Computed values

formula & system & method & remark & energy relative to the bulk β (C2/m) phase and free H2O at 0 K [meV per cation] \\
\hline
a free-standing (-201) film of 6 cation layers cut from β (C2/m) Ga2O3 & indexed on a 12.2 × 3.0 × 5.8 Å cell, 2×1 cell, with 2 H2O taken up on each face per 45 Å² cell & r2SCAN on r2SCAN+rVV10 geometries & not checked against measurements & -2.7 \\